| Crystal | Symmetry | Method | Result |
|---|---|---|---|
| orthorhombic CoPt₄Cu₂ | Cmmm | DFT (r2SCAN) | resistivity times mean free path along worst axis 18.9 ×10⁻¹⁶ Ω m²; spin polarisation of current 19 % |
| tetragonal TiPt₇ | I4/mmm | DFT (r2SCAN) | resistivity times mean free path along worst axis 21.4 ×10⁻¹⁶ Ω m² |
| orthorhombic Ni₂Pd | Pnma | DFT (r2SCAN) | resistivity times mean free path along worst axis 12.6 ×10⁻¹⁶ Ω m²; spin polarisation of current 53 % |
| tetragonal La₂ScIr₄Sb₃ | P-4m2 | DFT (r2SCAN) | resistivity times mean free path along worst axis 29.4 ×10⁻¹⁶ Ω m² |
| tetragonal FeRu₃Si₂ | P4/mmm | DFT (r2SCAN) | resistivity times mean free path along worst axis 89.0 ×10⁻¹⁶ Ω m² |
| tetragonal Hf₂CoAl₈ | P4/mmm | DFT (r2SCAN) | resistivity times mean free path along worst axis 51.1 ×10⁻¹⁶ Ω m² |
| orthorhombic ZrTaAl | Imma | DFT (r2SCAN) | resistivity times mean free path along worst axis 13.6 ×10⁻¹⁶ Ω m² |
| tetragonal Sr₂RhPt₃Zn₄ | P-4m2 | DFT (r2SCAN) | resistivity times mean free path along worst axis 38.8 ×10⁻¹⁶ Ω m² |
| tetragonal Zr₂NbRu | P4/mmm | DFT (r2SCAN) | resistivity times mean free path along worst axis 15.7 ×10⁻¹⁶ Ω m² |
| tetragonal BaMg₈Zn₄ | I4/mmm | DFT (r2SCAN) | resistivity times mean free path along worst axis 23.4 ×10⁻¹⁶ Ω m² |
| orthorhombic NbGaAl | Cmcm | DFT (r2SCAN) | resistivity times mean free path along worst axis 30.3 ×10⁻¹⁶ Ω m² |
| hexagonal V₄SnC₂Sb | P-6m2 | DFT (r2SCAN) | resistivity times mean free path along worst axis 32.7 ×10⁻¹⁶ Ω m²; spin polarisation of current -5 % |
| monoclinic V₂Ni₆Ir | C2/m | DFT (r2SCAN) | resistivity times mean free path along worst axis 14.1 ×10⁻¹⁶ Ω m² |
| NiRu2Ir3 | C2/m | DFT (r2SCAN) | resistivity times mean free path along worst axis 7.74 ×10⁻¹⁶ Ω m² |
| hexagonal ZrNiAuAl | P-6m2 | DFT (r2SCAN) | resistivity times mean free path along worst axis 38.9 ×10⁻¹⁶ Ω m² |
| BaMg9Pt2 | I41/amd | DFT (r2SCAN) | resistivity times mean free path along worst axis 22.6 ×10⁻¹⁶ Ω m² |
| tetragonal Ti₃Ir₂Pd | P4/mmm | DFT (r2SCAN) | resistivity times mean free path along worst axis 23.1 ×10⁻¹⁶ Ω m²; spin polarisation of current 16 % |
| tetragonal La₅Rh₄Si₁₀ | P4/mbm | DFT (r2SCAN) | resistivity times mean free path along worst axis 39.6 ×10⁻¹⁶ Ω m² |
| monoclinic MgPd₅ | C2/m | DFT (r2SCAN) | resistivity times mean free path along worst axis 11.0 ×10⁻¹⁶ Ω m² |
| tetragonal HfZr₂Au | P4mm | DFT (r2SCAN) | resistivity times mean free path along worst axis 31.0 ×10⁻¹⁶ Ω m² |
| orthorhombic Yb₂Ni₃B₆ | Cmmm | DFT (r2SCAN) | resistivity times mean free path along worst axis 28.7 ×10⁻¹⁶ Ω m² |
| Mg3ZrPt4 | Pmma | DFT (r2SCAN) | resistivity times mean free path along worst axis 25.2 ×10⁻¹⁶ Ω m² |
| Ti5Pt4Ga | P4/mmm | DFT (r2SCAN) | resistivity times mean free path along worst axis 22.1 ×10⁻¹⁶ Ω m² |
| BaScGa | P4/nmm | DFT (r2SCAN) | resistivity times mean free path along worst axis 239 ×10⁻¹⁶ Ω m² |
| hexagonal Hf₂Ta₂Al₃ | P6/mmm | DFT (r2SCAN) | resistivity times mean free path along worst axis 28.0 ×10⁻¹⁶ Ω m² |
| tetragonal LaFeGa₆ | P4/mmm | DFT (r2SCAN) | resistivity times mean free path along worst axis 25.6 ×10⁻¹⁶ Ω m² |
| monoclinic CaY₄S₄ | C2/m | DFT (r2SCAN) | resistivity times mean free path along worst axis 31.9 ×10⁻¹⁶ Ω m² |
| trigonal Rb₃Ag₂CaBr₉ | P-3m1 | r2SCAN+rVV10 | resistivity times mean free path along worst axis 231 ×10⁻¹⁶ Ω m² |
| monoclinic Ca₂AgSi | P2₁/m | DFT (r2SCAN) | resistivity times mean free path along worst axis 47.5 ×10⁻¹⁶ Ω m² |
| tetragonal Ti₁₀CoSnSb₄ | I422 | DFT (r2SCAN) | resistivity times mean free path along worst axis 38.1 ×10⁻¹⁶ Ω m²; spin polarisation of current 10 % |
| orthorhombic Mn₂Rh₃Zn | Cmmm | DFT (r2SCAN) | resistivity times mean free path along worst axis 29.5 ×10⁻¹⁶ Ω m² |
| trigonal La₁₄Co₃Pt₆ | P3m1 | DFT (r2SCAN) | resistivity times mean free path along worst axis 37.7 ×10⁻¹⁶ Ω m² |